- Ag$_{2}$WSe$_{4}$ (#82): r²SCAN+rVV10 D$_{calc}$ 6.63 g/cc, cohesive energy per atom 3.83 eV per atom
- K2PdAs2 (Cmcm): DFT-r2SCAN volume per atom 26.8 A^3/atom
- Rb$_{2}$W$_{3}$Mo$_{3}$S$_{6}$ (#174): DFT-r2SCAN volume per atom 22.8 A^3/atom
- CaO$_{6}$ (#70): DFT-r2SCAN formation energy -0.73 eV per atom